crystal, theory, remark, result
tetragonal magnesium silicon arsenide (001)/cubic neodymium nitride (100) interface, r2SCAN+rVV10 with HSE06 band edges, 4f levels left out, E_v(MgSiAs₂) - E_v(NdN) 0.25 eV; E_c(MgSiAs₂) - E_c(NdN) 1.51 eV
cubic niobium-tin(110) deposited on tetragonal copper indium telluride (110), r2SCAN+rVV10 with HSE06 band edges, this method failed a lab check: a barrier's change between two metals on one substrate, Schottky barrier Φ_n 0.54 eV; Schottky barrier Φ_p 0.29 eV